First-principles data

## Mg2Zn2Te3Se [R3m, No. 160]
optB88-vdW results
remark: doubtful: it includes the strain energy of another functional's geometry
mixing enthalpy with respect to R3m MgZnSe2 and R3m MgZnTe2: 43.04 meV/atom